Al8Fe5 in I-43m / PBEsol+DMFT / largest lasting moment of a d shell in the paramagnet: 1.269 μB / largest instantaneous moment of a d shell: 2.030 μB
Cr2Ti in Fd-3m / PBEsol+DMFT / largest lasting moment of a d shell in the paramagnet: 0.115 μB / largest instantaneous moment of a d shell: 1.985 μB
CrTl2AgCl6 in C2/m, Cd substituting for Tl, 1-in-8 replacement / PBEsol+DMFT / largest lasting moment of a d shell in the paramagnet: 3.556 μB / largest instantaneous moment of a d shell: 3.679 μB
MnGe(10-10) surface in P6/mmm, 15.9 Å thick / PBEsol+DMFT / largest lasting moment of a d shell in the paramagnet: 2.570 μB / largest instantaneous moment of a d shell: 3.002 μB
NbVS5 in P21/m / PBEsol+DMFT / largest lasting moment of a d shell in the paramagnet: 0.625 μB / largest instantaneous moment of a d shell: 1.880 μB / mass enhancement of the quasiparticles: 1.587
Au3V(0001) surface in P6_3/mmc, 9.2 Å thick / PBEsol+DMFT (remark: not the ground state) / largest lasting moment of a d shell in the paramagnet: 3.369 μB / largest instantaneous moment of a d shell: 3.511 μB
L10 MnPd in P4/mmm, Ge substituting for Pd, 1 in 16 / PBEsol+DMFT / largest lasting moment of a d shell in the paramagnet: 3.932 μB / largest instantaneous moment of a d shell: 4.017 μB
Ni4Pd5Co4 in I4/m / PBEsol+DMFT / largest lasting moment of a d shell in the paramagnet: 1.675 μB / largest instantaneous moment of a d shell: 1.903 μB
NiFe3(0001) surface in R-3m, 4.8 Å thick / PBEsol+DMFT / largest lasting moment of a d shell in the paramagnet: 2.728 μB / largest instantaneous moment of a d shell: 2.869 μB
HfTiCrN3 in P3m1, neutral Ti vacancy defect, 24 atoms/cell / PBEsol+DMFT (remark: not the ground state) / largest lasting moment of a d shell in the paramagnet: 2.623 μB / largest instantaneous moment of a d shell: 2.914 μB
MnTa2 in I4/mmm / PBEsol+DMFT / largest lasting moment of a d shell in the paramagnet: 0.114 μB / largest instantaneous moment of a d shell: 1.788 μB / mass enhancement of the quasiparticles: 1.126
Pd5CrP in P4/mmm, C substituting for P, 1-in-4 replacement / PBEsol+DMFT / largest lasting moment of a d shell in the paramagnet: 4.144 μB / largest instantaneous moment of a d shell: 4.266 μB